| Crystal | Method | Remark | Static dielectric constant |
|---|---|---|---|
| melt-quenched amorphous (ZrO2)0.451(La2O3)0.22(HfO2)0.329 | r2SCAN meta-GGA | a learned potential made the glass | 23.3 |